Computed values

Task: estimate the r2SCAN meta-GGA result for YNbN2 (P6_3/mmc, no. 194).
Answer: theoretical density 7.16 g/cc, formation energy with respect to competing phases 0 meV per atom and atomization energy per atom 6.68 eV per atom

Q: What does r2SCAN meta-GGA give for VMnSb2 (P-3m1, no. 164)?
A: The theoretical density is 6.82 g/cc, the formation energy with respect to competing phases is 43 meV per atom and the electronic density of states at the Fermi level N(EF) is 0.42 per eV per atom.

Task: estimate the r2SCAN meta-GGA result for Ca5Au2 (C2/c, no. 15).
Answer: theoretical density 4.45 g/cc, formation energy with respect to competing phases -5 meV per atom, atomization energy per atom 3.04 eV per atom and electronic density of states at the Fermi level N(EF) 0.76 per eV per atom

Task: estimate the r²SCAN+U result for Ba3FeSbO7 (I4mm, no. 107).
Answer: theoretical density 6.43 g/cc and formation energy with respect to competing phases 2 meV per atom

Task: estimate the r²SCAN+U result for LuZnFeO4 (R3m).
Answer: theoretical density 7.03 g/cc and formation energy with respect to competing phases 32 meV per atom

Task: estimate the r2SCAN meta-GGA result for ScTa(AsO4)2(SO4) (Cc, no. 9).
Answer: theoretical density 3.76 g/cc, formation energy with respect to competing phases 33 meV per atom and atomization energy per atom 5.31 eV per atom

Task: estimate the r2SCAN meta-GGA result for NiZr12Sn3O32 (Fmm2) (no spin).
Answer: theoretical density 6.19 g/cc and atomization energy per atom 6.76 eV per atom

Q: What does r2SCAN meta-GGA give for Ir3Zn5 (Cmmm, no. 65)?
A: The theoretical density is 13.73 g/cc, the formation energy with respect to competing phases is 49 meV per atom, the atomization energy per atom is 3.82 eV per atom and the electronic density of states at the Fermi level N(EF) is 0.35 per eV per atom.

Task: estimate the r2SCAN meta-GGA result for GdCoSi (P4/nmm, no. 129).
Answer: theoretical density 7.71 g/cc, formation energy with respect to competing phases -36 meV per atom, atomization energy per atom 5.13 eV per atom and electronic density of states at the Fermi level N(EF) 0.53 per eV per atom

Task: estimate the vdW-DF-cx result for Sb4(CO4)(PO4)3 (Cm, no. 8).
Answer: theoretical density 4.61 g/cc, formation energy with respect to competing phases 113 meV per atom and electronic density of states at the Fermi level N(EF) 0.30 per eV per atom

Task: estimate the r2SCAN meta-GGA result for CuZnGaSe3 (I-42d, no. 122).
Answer: theoretical density 5.45 g/cc, formation energy with respect to competing phases 5 meV per atom and atomization energy per atom 3.29 eV per atom

Q: What does r2SCAN meta-GGA give for La7Os4C9 (C2/m, no. 12)?
A: The theoretical density is 8.35 g/cc, the formation energy with respect to competing phases is -47 meV per atom, the atomization energy per atom is 6.83 eV per atom and the electronic density of states at the Fermi level N(EF) is 0.32 per eV per atom.

Q: What does r2SCAN meta-GGA give for GeSi2O6 (C2/c, no. 15)?
A: The theoretical density is 2.97 g/cc, the formation energy with respect to competing phases is 42 meV per atom and the atomization energy per atom is 5.94 eV per atom.

Task: estimate the r²SCAN+rVV10 result for NiIn31Sn16Se16 (P2).
Answer: theoretical density 5.50 g/cc, formation energy with respect to competing phases 82 meV per atom, atomization energy per atom 3.17 eV per atom and electronic density of states at the Fermi level N(EF) 0.00 per eV per atom

Task: estimate the r²SCAN+U result for FeSiO3 (C2/c, no. 15).
Answer: theoretical density 3.93 g/cc and formation energy with respect to competing phases 3 meV per atom
When FeSiO3 (ferrosilite, orthorhombic, Pbca) is measured, the density is 3.96 g/cm³.

Q: What does r2SCAN meta-GGA give for Ti2Ta2In (R-3m, no. 166)?
A: The theoretical density is 10.45 g/cc, the formation energy with respect to competing phases is 134 meV per atom, the atomization energy per atom is 5.55 eV per atom and the electronic density of states at the Fermi level N(EF) is 1.24 per eV per atom.

Task: estimate the r2SCAN meta-GGA result for CaMg4Pd2 (P42/mnm).
Answer: theoretical density 3.95 g/cc, formation energy with respect to competing phases 29 meV per atom, atomization energy per atom 2.92 eV per atom and electronic density of states at the Fermi level N(EF) 0.43 per eV per atom

Q: What does r²SCAN+rVV10 give for Ca2SeS (I-42d, no. 122)?
A: The theoretical density is 2.43 g/cc, the formation energy with respect to competing phases is 354 meV per atom and the atomization energy per atom is 4.61 eV per atom.

Q: What does r2SCAN meta-GGA give for Zr2Ti2N3 (C2/m)?
A: The theoretical density is 6.17 g/cc, the formation energy with respect to competing phases is -19 meV per atom, the atomization energy per atom is 6.78 eV per atom and the electronic density of states at the Fermi level N(EF) is 0.47 per eV per atom.

Q: What does r2SCAN meta-GGA give for TmBi2O4I (P4/mmm, no. 123)?
A: The theoretical density is 8.87 g/cc and the formation energy with respect to competing phases is -38 meV per atom.

Task: estimate the r2SCAN meta-GGA result for CaNbB4 (P6/mmm, no. 191).
Answer: theoretical density 4.67 g/cc, formation energy with respect to competing phases -1 meV per atom, atomization energy per atom 6.12 eV per atom and electronic density of states at the Fermi level N(EF) 0.35 per eV per atom

Q: What does r²SCAN+rVV10 give for La6GeSb2 (Amm2, no. 38)?
A: The theoretical density is 6.63 g/cc, the formation energy with respect to competing phases is 14 meV per atom, the atomization energy per atom is 4.86 eV per atom and the electronic density of states at the Fermi level N(EF) is 0.49 per eV per atom.

Task: estimate the r2SCAN meta-GGA result for Y16Hf4N20F (P-4, no. 81) (no spin).
Answer: theoretical density 7.11 g/cc, atomization energy per atom 6.58 eV per atom and electronic density of states at the Fermi level N(EF) 0.136 per eV per atom

Task: estimate the r2SCAN meta-GGA result for SrLa3MgAlO8 (Amm2, no. 38).
Answer: theoretical density 6.17 g/cc, formation energy with respect to competing phases 5 meV per atom and atomization energy per atom 6.43 eV per atom